Computed values

- 2H-WSe2 (P63/mmc), interstitial Ru: r2SCAN+rVV10 (remark: this charge state isn't settled) distance from the Ru atom to its nearest neighbour, Se (charge 0) 2.33 Å